{"formula": "am-InGaZnO4", "case": "O atom (bonded to 1 In, 2 Ga and 1 Zn; 2.88 Å from the defect) at an O vacancy holding one H (charge +1; as H on metal; the missing O was bonded to 1 In, 1 Ga and 1 Zn; nearest metals Zn at 2.0 Å, Ga at 2.0 Å, In at 2.5 Å, Ga at 2.7 Å and Ga at 3.1 Å)", "xc": "DFT (r2SCAN)", "remark": "such values missed their lab check; a learned potential made the glass", "¹⁷O NMR quadrupolar coupling parameter C_Q [MHz]": 3.56, "EFG asymmetry parameter η": 0.73}